Computed values

When V₄Al₂₃ (101̄1) in P6₃/mmc, no. 194 (2 Al (out of 5 Al) termination above VAl₂) is calculated with r2SCAN, the WF is 4.07 eV.
We ran r2SCAN on the (001) surface of Sr3Zn3Al in C2/m (ending in Sr over Al) and found that its WF is 2.42 eV.
When Ti₆Co₁₆Si₇ (1 1 1) in Fm3̄m, no. 225 (3 Co termination above 3 Ti, 3 Co and Co) is calculated with r2SCAN, the WF is 4.06 eV.
We ran r2SCAN on CaLaPdAu (1 0 0) in Amm2, no. 38 (LaAu termination above CaPd) and found that its WF is 3.01 eV.
When the (100) surface of Rh4Zn2AlSn in P4/mmm (ending in Rh2ZnSn over Rh2ZnAl) is calculated with r2SCAN, the WF is 4.63 eV.
When the (010) surface of BaHf2F11 in Ibam (ending in half a plane of BaF over 2 F) is calculated with r2SCAN, the WF is 8.16 eV.
When the (110) surface of Bi3IrO7 in Cmcm (ending in half a plane of O over 3 O) is calculated with r2SCAN, the WF is 5.19 eV.
When PrSn₂ (0 0 1) in Cmmm, no. 65 (3 Sn termination above Pr₂Sn) is calculated with r2SCAN, the WF is 4.72 eV.
We ran r2SCAN on Ca₂Ir₅B₄ (0 1 0) in Fmmm, no. 69 (Ca₂Ir termination above 2 B) and found that its WF is 3.90 eV.
When LuTiSi (1 0 1) in P4/nmm, no. 129 (Lu termination above Lu) is calculated with r2SCAN, the WF is 3.33 eV.
We ran r2SCAN on the (001) surface of Ru2Si in C2/m (ending in Ru over Ru and Si) and found that its WF is 4.59 eV.
We ran r2SCAN on WC-type MoN (101̄0) in P6̄m2, no. 187 (N termination above Mo) and found that its WF is 5.30 eV. In experiments on MoN (phase not stated), the work function is 5.33 eV (capacitor top electrode material).
When the (110) surface of TbV4Fe8 in I4/mmm (ending in 2 Fe over 2 V) is calculated with r2SCAN, the WF is 4.12 eV.
When Ti₂GaN (101̄1) in P6₃/mmc, no. 194 (N termination above Ga) is calculated with r2SCAN, the WF is 4.34 eV.
When Sc₂HfAlC (1 0 0) in P4/mmm, no. 123 (ScHfC termination above ScAl) is calculated with r2SCAN, the WF is 3.72 eV.
We ran r2SCAN on Ba₂TmCu₃O₆ (1 0 3) in P4/mmm, no. 123 (O termination above O and O) and found that its WF is 4.25 eV.
When CoPd₇ (0 0 1) in I4/mmm, no. 139 (2 Pd termination above 2 Pd and CoPd) is calculated with r2SCAN, the WF is 5.11 eV.
When the (111) surface of Ni2HfGa in Fm-3m (ending in Hf over Ni) is calculated with r2SCAN, the WF is 2.92 eV.
When B2 PdAl (1 1 0) in Pm3̄m, no. 221 (PdAl termination above PdAl) is calculated with r2SCAN, the WF is 4.84 eV.
We ran r2SCAN on Nb₃Al₂N (1 1 0) in P4₁32, no. 213 (2 Nb termination above 2 Al) and found that its WF is 4.08 eV.
When FeCo₂Al₃ (1 0 0) in P4/mmm, no. 123 (a half layer of Al termination above FeCo₂) is calculated with r2SCAN, the WF is 3.98 eV.
When HfZrO (0 1 0) in P2₁/c, no. 14 (a half layer of O termination above HfZr) is calculated with r2SCAN, the WF is 3.84 eV.
We ran r2SCAN on La₂Ir₃Ge₅ (0 1 0) in Ibam, no. 72 (Ge termination above Ir) and found that its WF is 3.84 eV.
When SmAuGe (101̄2) in P6₃mc, no. 186 (a half layer of Au termination above Ge) is calculated with r2SCAN, the WF is 4.16 eV.